Computed values

triclinic YInSiGeO<sub>7</sub> [P1, No. 1] / TASK / electron effective mass m*: 0.48 m0
tetragonal Ba<sub>2</sub>Zn<sub>2</sub>OSe<sub>2</sub>F<sub>2</sub> [I4/mmm, No. 139] / r²SCAN / electron effective mass m*: 0.35 m0
tetragonal BaPbF<sub>2</sub>Br<sub>2</sub> [P4mm, No. 99] / MS1 / electron effective mass m*: 0.44 m0
CaCdSn2O6 [Imm2] / GGA-PBEsol / electron effective mass m*: 0.24 m0